Task: estimate the DFT-PBEsol result for a (001)-oriented surface of HfAuIn (Cmcm, no. 63) (8.4 Å thick layer).
Answer: density of electronic states g(E) within roughly 0.2 eV on either side of the Fermi level 0.592 states/eV per atom

Task: estimate the r²SCAN+SOC result for a (100)-oriented surface of La4InTe3 (I4/mmm, no. 139) (12.8 Å thick layer).
Answer: density of electronic states g(E) within roughly 0.2 eV on either side of the Fermi level 0.409 states/eV per atom

Q: What does DFT-PBEsol give for Hf6GeAs2 (P-62m)?
A: The density of electronic states g(E) within roughly 0.2 eV on either side of the Fermi level is 0.371 states/eV per atom, the G_Hill is 76.12 GPa, the Young's modulus (Voigt–Reuss–Hill average) is 194.7 GPa, the elastic stiffness c11 is 249.7 GPa, the elastic stiffness c12 is 103.0 GPa and the elastic stiffness c13 is 99.03 GPa.

Task: estimate the DFT-r2SCAN result for a (10-10)-oriented film of Hf3RhCo2Al3 (slab thickness of about 12 Å, surface indexed in the ordered cell).
Answer: density of electronic states g(E) within roughly 0.2 eV on either side of the Fermi level 0.707 states/eV per atom